Simulation summary

amorphous mixed oxide of indium, gallium and zinc in the atomic proportions 1:3:2, O atom (neighbours Ga at 1.83 Å (which has 4 O), Ga at 1.85 Å (4 O), Zn at 1.96 Å (4 O)), non-defective cell, melt-quench realization 7, spectrum broadened by 1 eV, photon energies calibrated using the experimental ZnO peak by r²SCAN with half a core hole (remark: such values missed their lab check; a learned potential made the glass) → onset energy of the oxygen K-edge NEXAFS spectrum at the 0.25 Mb level 532.96 eV, centroid energy of the O K-edge absorption spectrum between 528 and 548 eV 539.23 eV, position of the 1st of 2 absorption peaks at the O K edge 536.1 eV, O K-edge photoabsorption peak location (no. 2 of 2) 538.3 eV
reaction Ru(acac)2(CO)2* → Ru(CH3C(O)CHC(CH2)O)(acac)(CO)2* + H* on Ru(0001) precovered with 5.7 NH per nm², 1.59 nm² cell, acac: acetylacetonate by RPBE//rev-vdW-DF2 (remark: any barrier to entering the layer is left out) → transition-state energy referenced to the vapor-phase reactant 1.48 eV
rock-salt magnesium monoxide, Ga_Mg-Ga_Mg associate, charge +1, spin 1/2, about C2v symmetry, nucleus: O with 5 Mg at 2.08 to 2.12 Å and 1 Ga at 2.16 Å, 2.16 Å from the atom with the most spin, mean of 2 alike by r²SCAN on HSE06 geometries (remark: this charge is never the stable one; in a test radical the isotropic part was over 25% off the all-electron value) → a_iso(¹⁷O) -122 MHz, anisotropic ¹⁷O hyperfine coupling constant b (A∥ = a + 2b) -10.3 MHz
cleavage of adsorbed RuF5 to adsorbed RuF4 plus adsorbed F on Ru/Si-terminated CsCl-type RuSi(110) precovered to 3.1 N(CH3)2 per nm², slab area 0.97 × 10⁻¹⁴ cm² per cell by r²SCAN+rVV10//rev-vdW-DF2 (remark: the same calculation in rev-vdW-DF2 missed its lab check on clean surfaces' barriers; the saddle has no imaginary mode on a rigid slab; the clean surface's value is doubtful) → TS energy shift, covered minus clean surface, gas-referenced -0.77 eV